Calculated properties

formula; space group; case; method; remark; result
IrAu8; I4/mmm; (110) surface, 12.2 Å film; HSE06; -; work function 5.06 eV
VSn3S4Se4; P2/m; Sb substituting for S (next to 3 Sn), 1 in 8; PBEsol+DMFT; -; "largest lasting moment of a d shell in the paramagnet 1.998 μB; largest instantaneous moment of a d shell 2.457 μB"
Ti2HfScSb2; No. 107; Ta_Ti center, on 1 of 10 sublattice sites; GGA-PBEsol; -; density of states within about 0.4 eV of the Fermi level 0.775 states/eV per atom
CuIr2Nb; No. 139; Fe_Cu center, 20% Fe substitution; r²SCAN; -; "density of states within about 0.4 eV of the Fermi level 0.573 states/eV per atom; spin polarisation near the Fermi level -7.56 %; net spin moment of the cell 3.377 μB; largest spin moment on one atom 3.106 μB"
Cs2TcBr6; Fm-3m; -; TM; doubtful: the average over energy may be far from the value at the Fermi level itself, and can even change the other way; density of states within about 0.2 eV of the Fermi level 1.520 states/eV per atom
copper germanium telluride (Cu2GeTe3); No. 8; As_Ge center, on 1 of 5 sublattice sites; r²SCAN; -; "lattice constant a 7.330 Å; lattice constant b 12.62 Å; lattice constant c 4.340 Å; mean distance from the doped site to its 4 nearest neighbours 2.755 Å; change in volume per atom 0.428 %"
SrFrF3; No. 221; neutral V_Sr center, supercell size: 35 atoms; r2SCAN+rVV10; -; "net spin moment of the cell 2 μB; largest spin moment on one atom 0.254 μB"
CdSiPAs; No. 9; -; HSE12s; -; "computed widest gap near the Fermi level 1.794 eV; computed gap between filled and empty levels 1.794 eV"
Y6C2PS3; No. 12; (010)-oriented surface, 11.3-Å-thick slab; HSE06; -; computed band gap 0.00 eV
BiYLaTe; No. 160; Br_Te center, on 1 of 7 sublattice sites; optB88-vdW; -; density of states within about 0.4 eV of the Fermi level 0.556 states/eV per atom
AgAuMg2; No. 123; neutral V_Au center, vs. pure elements, 32 atoms/cell; optB88-vdW; doubtful: it includes the strain energy of another functional's geometry; formation energy 1.33 eV
hexagonal palladium monotelluride; -; (10-10)-oriented surface, 3.6-Å-thick slab; GGA-PBEsol; -; surface energy 0.49 J/m²
Tl2SeCl2Br4; No. 87; (101)-oriented surface, 17.4-Å-thick slab; GGA-PBEsol; -; electron affinity 4.72 eV
Al3Ga4Ag; No. 2; neutral V_Ga center (12-fold site), vs. pure elements, 32 atoms/cell; HSE06; doubtful: it includes the strain energy of another functional's geometry; formation energy -0.05 eV
Ga4BAs4Sb; R3m; neutral Sb-on-As antisite (site 3 of 4), 40-atom cell, from the pure elements; PET-OMat-S (machine-learned potential); -; formation energy 0.72 eV
ZnCoRh2Sc4; No. 166; Ag_Rh center, on 1 of 8 sublattice sites; HSE12s; -; density of states within about 0.4 eV of the Fermi level 0.415 states/eV per atom
LaBiRu2O6; R3; Ge substituting for Bi, 1 in 4; HSE06; doubtful: the cells may be in different spin or electronic states, so their differences needn't come from the stated change; density of states within about 0.4 eV of the Fermi level 0.275 states/eV per atom
strontium orthogermanate (Sr2GeO4); No. 14; -; MN12-SX; -; "computed widest gap near the Fermi level 5.509 eV; computed gap between filled and empty levels 5.509 eV"
Pt3Mn2Ti; No. 65; (010)-oriented surface, 11.8-Å-thick slab; r²SCAN; "not the ground state; doubtful"; computed band gap 0.00 eV
silver(I) nitrate (AgNO3); No. 18; (001)-oriented surface, 5.1-Å-thick slab; HSEsol; -; electron affinity 3.67 eV
Nb3Bi; Pm-3n; Cd substituting for Bi, 1 in 8; PET-OMAD-S (machine-learned potential); -; substitution energy 0.62 eV
AlZnCuBa; No. 160; neutral Zn_Cu center, supercell size: 32 atoms; r2SCAN+D3(BJ); -; density of states within about 0.4 eV of the Fermi level 0.528 states/eV per atom
φ-AgIn2; I4/mcm; Co substituting for In, 1 in 16; GGA-PBEsol; -; substitution energy 1.43 eV
Ti5NaSe8; No. 12; neutral Na_i center, vs. pure elements, 28 atoms/cell; r2SCAN+SOC; doubtful: it includes the strain energy of another functional's geometry; formation energy -0.53 eV